* HfSn3Se6S2, sheet, +1.5% biaxial strain in its plane: DFT (PBEsol) E_vac − E_VBM 6.21 eV
* platinum ditelluride (PtTe2), isolated sheet: DFT (PBEsol) E_vac − E_VBM 4.76 eV
* molybdenum(IV) selenide (MoSe2), isolated sheet, biaxial in-plane strain ε = +0.5%: revPBE E_vac − E_VBM 5.38 eV
* SnGeSb4Se8, sheet: r2SCAN meta-GGA E_vac − E_VBM 5.22 eV
* VSSe, isolated sheet, biaxial in-plane strain ε = -1%: HSE06 hybrid DFT (remark: doubtful) E_vac − E_VBM 6.65 eV
* HfZr2S6, isolated sheet: HSE06@PBE E_vac − E_VBM 6.89 eV
* hafnium nitride iodide (HfNI), isolated sheet: optB88-vdW E_vac − E_VBM 5.28 eV
* diarsenic tritelluride (As2Te3), isolated sheet, uniaxial strain of -1.5% parallel to the shortest primitive vector: DFT (PBE) E_vac − E_VBM 4.53 eV